Computed values

Task: estimate the hybrid DFT (HSE06) result for the (001) surface of Cs2TeO4 in Pnma (ending in Cs over 2 O, from the bulk band edges).
Answer: electron affinity 1.75 eV